DFT results

La2Ni4CuSi3 (P-4m2) (-1.5% biaxial strain in the (110) plane) was studied in HSE06, where its density of states N(E) averaged over approximately EF ± 0.2 eV equals 0.420 states/eV per atom. Within HSE06, Fr4P2Zn (R-3m) is found to have a computed energy gap of 0.89 eV.